DFT results

| formula | symmetry | system | functional | remark | result |
|---|---|---|---|---|---|
| tetragonal MoSi2 | I4/mmm | Pd diffusion by exchange with a vacancy, on Mo's site, paired with a vacancy of Mo | DFT (r2SCAN) | - | μ(Pd) at the transition state 0 μ_B; defect relaxation volume in the saddle-point configuration 9.9 Å3; shortest Pd–Si separation in the transition-state geometry 2.50 Å; shortest Pd–Mo separation in the transition-state geometry 3.03 Å |
| cubic TiC | Fm-3m | V_C–S complex | r2SCAN+rVV10 on rescaled r2SCAN geometries | not checked against measurements; the lowest interstitial has a host atom off its site, which may take a high barrier to reach; in the undisturbed crystal it would dissolve less, bind to vacancies much more strongly and perhaps move faster | log10 of the vacancy-to-host-atom ratio at which half of the sulfur is trapped at 100 °C -57.4; log10 of the vacancy-to-host-atom ratio at which half of the sulfur is trapped at 400 °C -31.3; log10 of the vacancy-to-host-atom ratio at which half of the sulfur is trapped at 800 °C -19.1 |
| tellurobismuthite (Bi2Te3) | - | P_i, in the growth that favours it most, with chemical potentials relative to the elements of 0 eV for P | r2SCAN+rVV10 with HSE06 band edges | a lower state may be missing; the defect may not keep this charge in a larger cell; not checked against measurements | defect formation energy at the valence band maximum (q = -3) 5.13 eV |
| SiH3CH3* → SiH2CH3* + H* elementary reaction on Si-terminated IrSi ((011) facet, axes b < a < c) with an F precoverage of 5.1 per nm² | - | 1.57 nm² cell | harmonic transition-state theory on optB88-vdW//rev-vdW-DF2 | the same calculation in rev-vdW-DF2 missed its lab check on clean surfaces' barriers; any barrier to entering the layer is left out | log10 of the probability of reaction per impinging gas molecule at 300 °C, provided the layer does not block it 0.0 |
| monoclinic ZrO2 | - | (C_O + Si_Zr) complex, charge +3, spin 1/2, on the O site with 3 Zr at a mean 2.09 Å, about C1 symmetry, nucleus: O with 1 C at 1.37 Å and 2 Zr at 2.14 to 2.21 Å, 1.37 Å from the atom with the most spin | hybrid DFT (HSE06) | - | smallest-magnitude principal value of the ¹⁷O hyperfine tensor 0.47 MHz; intermediate-magnitude principal value of the ¹⁷O hyperfine tensor 1.85 MHz; ¹⁷O HFC principal value Aii (greatest in magnitude) -38.0 MHz; core spin-polarisation contribution to A_iso(¹⁷O) 8.56 MHz |
| amorphous oxide of In and Ga in the atomic ratio 1:2 | - | Ga atom (bonded to 4 O; 3.93 Å from the defect) at interstitial H (charge -1; as H on metal; nearest metals Ga at 1.8 Å, In at 2.0 Å, In at 2.1 Å, Ga at 3.0 Å and Ga at 3.6 Å) | DFT (r2SCAN) | such values missed their lab check; a learned potential made the glass; usually not the lowest form at this charge | nuclear quadrupole coupling constant C_Q of ⁷¹Ga 22.3 MHz; EFG asymmetry parameter η 0.40 |
| wurtzite ZnO | P63mc | C_O, net spin 3 μB at charge +1 and 2 μB at charge 0 | DFT (r2SCAN) | one charge is never the lowest (negative U); such energies were too low in their lab check | vertical photoluminescence energy for electron capture at charge +1 0.15 eV; vertical hole photoionization energy of the defect in charge state +1 1.11 eV |
| α-Al2O3 | R-3c | (Hf_Al + Mg_Al) complex, in its lowest form at each charge | HSEsol | the supercell may bias an open shell's anisotropy; not checked against measurements | gradient of formation energy against tensile biaxial strain, (001) plane, charge -1, p-type limit (EF at VBM) -601 meV/%; strain derivative of the defect formation energy under uniaxial tension along [100], charge state -1, Fermi level at the VBM -212 meV/% |
| 4H-SiC | - | Al_C, 4H polytype, hexagonal (h) C site, charge +4, 1 unpaired electron, Al relaxed off the site, like an interstitial beside a vacancy | hybrid DFT (HSE06) | rough, as its electronic state depends on the k-points | distance r(Al–C) to the 3 nearest C atoms adjacent to Al or to its site before relaxation 1.99 Å; longitudinal force constant between Al and each of the 3 nearest C atoms neighboring it or its starting site 8.1 eV/Å²; distance r(Al–Si) to the 3 nearest Si atoms adjacent to Al or to its site before relaxation 2.31 Å; longitudinal force constant between Al and each of the 3 nearest Si atoms neighboring it or its starting site 9.5 eV/Å²; aluminum–silicon separation for the 4th closest Si in the combined coordination environment of Al and its unrelaxed site 3.71 Å; Al–Si bond-stretching force constant (4th closest Si atom among the neighbours of Al and of its original site) 0.6 eV/Å² |
| bare Ru(0001) | - | band of the Ru-N stretch of NH2 bonded to N and Ru (mixed with the skeletal bend at NH bonded to N and two Ru; one mode per cell) at the reacting site after the step N2H4 → NHNH2* + H* (N2H4 dissociates at a bond to H), 1.0 nm² cell | r2SCAN+rVV10 | not checked against measurements; the product may have lower forms | infrared intensity per cell for polarization perpendicular to the surface 0.1 km/mol |
| a-Al2O3/(-201) β-Ga2O3 heterostructure | - | O atom (bonded to 1 Al at 1.99 Å and 3 Ga at 2.02 to 2.06 Å; 2.6 Å from the defect's centre; 1.2 Å into the β-Ga2O3 from the interface) at an O vacancy (charge 0; 3.1 Å into the β-Ga2O3 from the interface) in a stack | HSE06 ΔSCF | atoms' shifts narrowly missed their lab check; one small model of the interface; the glass has partly ordered | defect-induced shift in the O 1s binding energy of the same atom 0.15 eV |
| GaN | P63mc | interstitial Cu at the perfect basal screw dislocation, Burgers vector 1/3⟨11-20⟩, line along ⟨11-20⟩, core structure: shuffle set, in the middle of a six-membered ring, one defect per 12.7 Å of line | DFT (r2SCAN) | not checked against measurements | +2/+1 charge-state transition energy at the dislocation core, referenced to the bulk valence band edge 0.35 eV; +1/0 charge-state transition energy at the dislocation core, referenced to the bulk valence band edge 1.98 eV |
| hexagonal La2O3 | - | C_O, net spin 1 μB at charge +3 and 2 μB at charge +2, in a metastable form at charge +2 | HISS | one charge is never the lowest (negative U); a lower electronic state was found; such values missed their lab check | vertical photoluminescence energy for electron capture at charge +3 0.11 eV; vertical excitation energy from the defect level to the CBM, initial charge state +2 2.51 eV |
| interstitial O in the near-interface region of the Al2SiO5/GaN(0001) system | - | 5.4 Å into the GaN from interface 2, the N face, (000-1), of GaN against Al2SiO5, bonded to 4 Ga at charge +2, bonded to 3 Ga at charge -2 | TASK | one site in one model; includes a wider rearrangement of the stack; the defect moves or rebonds away from this site; the same calculation in HSE06 missed its lab check | ε(+2/+1) − E_VBM, GaN 1.16 eV; ε(+1/0) − E_VBM, GaN 1.17 eV |
| a bilayer of WSSe (Se-W-S from the bottom) on WSSe (S-W-Se from the bottom) sliding from AbA BcB to AbA CaC stacking | - | at +2% biaxial strain, sites lettered from the bottom, anions in capitals | optB86b-vdW | the same calculation in r2SCAN+rVV10 missed its lab check; sensitive to the choice of valence shells | Frenkel–Kontorova width of a shear-type domain wall 4.07 nm |
| reaction MoH2(cyclo[C(CHCH3)CHCHCHCH])(EtCp)* → MoH2(EtCp)* + cyclo[C(CHCH3)CHCHCHCH]* on Mo(110) | - | - | harmonic transition-state theory on r2SCAN+rVV10//rev-vdW-DF2 | the same calculation in rev-vdW-DF2 missed its lab check on barriers; an adsorbate's ring lies on the surface, and has nearly left its metal | log10(k1/s⁻¹), forward step, T = 200 °C 10.2; log10(k1/s⁻¹), forward step, T = 300 °C 10.7; log10(k1/s⁻¹), forward step, T = 400 °C 11.1 |
| amorphous In-Ga-Zn oxide (In:Ga:Zn = 1:2:1) | - | O atom (bonded to 1 In, 1 Ga and 1 Zn at 1.83 to 2.13 Å), defect-free, quenched sample 6 | LAK on r2SCAN geometries | such values missed their lab check; a learned potential made the glass | C_Q (e²qQ/h) of ¹⁷O 4.40 MHz |
| H-covered 4H-SiC(11-20) | - | reaction Cl(g) + H* → HCl(g) (abstraction by a radical) at a surface Si atom, 1.07 nm² cell | HSE06-D3(BJ)//r2SCAN+rVV10 | not checked against measurements; other bonds change too | energy of reaction between isolated reactants and isolated products -0.61 eV; reaction energy to the adsorbed product state, referenced to the separated reactants, before desorption -1.06 eV; desorption energy E_des (gaseous product) 0.45 eV |
| α-cristobalite SiO2(101) with 4.9 single silanols per nm² | - | band of the O-H stretch of OH bonded to Si (2 modes per cell) at the reacting site before the step O-SiMe3* + [AlMe2(OiPr)]2 → O-Al2Me3(OiPr)2* + SiMe4 (earlier: SiMe3(NMe2) binds at O-H and loses NMe2 as HNMe2), 1.6 nm² cell | r2SCAN+rVV10 | such values missed their lab check in r2SCAN+rVV10 | harmonic band position averaged over modes with intensities as weights 3781 cm^-1; Morse-corrected vibrational frequency 3592 cm^-1; harmonic wavenumber after deuteration (H → D) 2754 cm^-1 |
| the reaction CH3CH2OH* + F* → CH3CH2O* + HF* on Pt(111) | - | - | harmonic transition-state theory on RPBE//rev-vdW-DF2 | a lower minimum lies just before the saddle | log10 k_fwd (s⁻¹ per site, unit coverages) at 200 °C 12.5; log10 k_fwd (s⁻¹ per site, unit coverages) at 300 °C 12.3; log10 k_fwd (s⁻¹ per site, unit coverages) at 400 °C 12.2 |
| amorphous oxide of In and Ga in the atomic ratio 3:1 | - | O atom (of a hydroxyl; neighbours In at 2.18 Å (which has 6 O), In at 2.20 Å (5 O), In at 2.33 Å (6 O); H at 0.971 Å; 0.97 Å from the defect) at interstitial H (charge +1; as a hydroxyl; nearest metals In at 2.7 Å, In at 2.7 Å, In at 2.8 Å, Ga at 3.1 Å and In at 3.5 Å) | HSE06 on r2SCAN geometries | such values missed their lab check; a learned potential made the glass | C_Q (e²qQ/h) of ¹⁷O -6.21 MHz; EFG asymmetry parameter η 0.17 |
| non-crystalline In–Ga–Zn oxide with [In]:[Ga]:[Zn] = 1:4:1 | - | O atom (bonded to 2 Ga and 1 Zn; 3.65 Å from the defect) at interstitial H (charge +1; as a hydroxyl; nearest metals Ga at 2.4 Å, Zn at 2.5 Å, In at 2.6 Å, In at 2.8 Å and Zn at 3.4 Å) | DFT (r2SCAN) | not checked against measurements; a learned potential made the glass; without the cell's charged background, about 0.2 eV higher per unit of positive charge; with the core hole its sign may differ | O 1s XPS binding energy shift (initial-state approximation) referenced to the mean of all O sites in the defect-free film 0.35 eV; initial-state O 1s core-level binding energy shift relative to the same atom in the defect-free structure 0.42 eV |
| gaseous IrH(EtCp)(CH3)(CO) | - | - | ωB97X-D3(BJ) | - | total dipole moment 3.36 D |
| monoclinic InGaZnO4 | P2/m | (W_In + V_Zn) complex, Ga and Zn ordered in rows, charge 0, spin 1/2, on the In site with 6 O at a mean 2.19 Å, about C1 symmetry | PBEsol on HSE06 geometries | sensitive to the k-mesh | sum of Ga atomic spin populations 0.03 electrons; sum of In atomic spin populations 0.07 electrons; sum of O atomic spin populations 0.27 electrons; sum of W atomic spin populations 0.60 electrons; sum of Zn atomic spin populations 0.03 electrons |
| polar orthorhombic (Pca21) Hf0.5Zr0.5O2 with Ga on 3.12% of the cation sites and P on 3.12% of the cation sites | - | stress-free, one quasi-random Hf15Zr15GaPO64 cell, single domain, axis 1 the long one and 3 along the polarization as counted from fluorite | DFT (r2SCAN) | not checked against measurements | elastic stiffness C11 296 GPa; elastic stiffness C22 360 GPa; elastic stiffness C33 366 GPa; elastic stiffness C23 128 GPa; elastic stiffness C13 94 GPa; elastic stiffness C12 113 GPa |
| wurtzite AlN | P63mc | Zr on Al's site next to a vacancy of Al, charge -1, spin 1/2, about C1 symmetry | r2SCAN on HSE06 geometries | - | sum of Al atomic spin populations 0.01 electrons; sum of N atomic spin populations 0.99 electrons; sum of Zr atomic spin populations 0.00 electrons |
| amorphous oxide of In and Zn in the atomic ratio 1:5 | - | O atom (bonded to 4 Zn; 2.79 Å from the defect) at an O vacancy holding two H (charge 0; as two H on metals; the missing O was bonded to 2 In and 2 Zn; nearest metals Zn at 1.9 Å, In at 2.2 Å, In at 2.5 Å, Zn at 2.7 Å and Zn at 3.6 Å) | DFT (r2SCAN) | not checked against measurements; a learned potential made the glass; with the core hole its sign may differ | O 1s XPS binding energy shift (initial-state approximation) referenced to the mean of all O sites in the defect-free film 0.50 eV; initial-state O 1s core-level binding energy shift relative to the same atom in the defect-free structure 0.42 eV |
| hexagonal Ti | P63/mmc | unsupported 1.16-nm-thick nanosheet with (0001) faces, made, 5 atomic layers, 300 K, current along [1-100] | DFT (r2SCAN) | not checked against measurements; magnetic here, unlike the bulk, perhaps spuriously; functionals differ widely on its moments | Sharvin conductance per width GSh/W at a Fermi-level offset of -0.2 eV 7.08 G₀/nm; Sharvin conductance per width GSh/W at a Fermi-level offset of -0.1 eV 7.20 G₀/nm; Sharvin conductance per width GSh/W at a Fermi-level offset of +0.1 eV 8.40 G₀/nm; Sharvin conductance per width GSh/W at a Fermi-level offset of +0.2 eV 11.3 G₀/nm |
| tetragonal Nb4N3 | I4/mmm | O_i, O takes a site of N and pushes that atom out, under 1 bar of O2, if no compound forms | RPBE on rescaled r2SCAN geometries | not checked against measurements; the lowest interstitial has a host atom off its site, which may take a high barrier to reach; in the undisturbed crystal it would dissolve less, bind to vacancies more strongly and perhaps move faster; beyond the dilute limit, so only a formal value | log₁₀ solubility of O (O/host atomic ratio) at 100 °C 22.2; log₁₀ solubility of O (O/host atomic ratio) at 400 °C 10.4; log₁₀ solubility of O (O/host atomic ratio) at 800 °C 4.9 |
| bare rutile GeO2(110) | - | ordered monolayer of the sulfonic acid C6H6O3S (R-SO3H → RSO3* + H*, R = phenyl, H* on a surface anion) | BEEF-vdW on rev-vdW-DF2 geometries | this kind of calculation missed its lab check; sensitive to the slab's thickness; at one density or more, not every molecule is bonded to the surface; at one density or more, protons moved, so the layer isn't quite the equation's product | energetically most favorable coverage on a per-molecule basis (out of 2.8, 3.74 and 4.2) 2.80 molecules/nm² |
| fluorinated monoclinic ZrO2(-111), with 18.0 F per nm² | - | reaction Zr* + F* + Ga(NMe2)3(g) → Zr(NMe2)* + GaF(NMe2)2(g) at a top Zr atom (originally bonded to 6 F; already out on the surface, 6.4 Å from its lattice site), in a rebuilt form of the surface, 1.33 nm² cell | HSE06-D3(BJ)//r2SCAN+rVV10 | not checked against measurements; includes a rearrangement of the surface; the surface has many rebuilt forms, and lower ones may exist; the surface is metastable, as it has a lower form | reaction energy of ligand uptake 0.03 eV |
| anatase TiO2 | - | Bi_Ti, net spin 0 μB at charge +1 and 1 μB at charge 0 | hybrid DFT (HSE06) | one charge is never the lowest (negative U) | generalized coordinate change ΔQ, charge states +1/0 1.47 amu^½ Å; peak atomic displacement for the +1/0 charge-state pair 0.12 Å |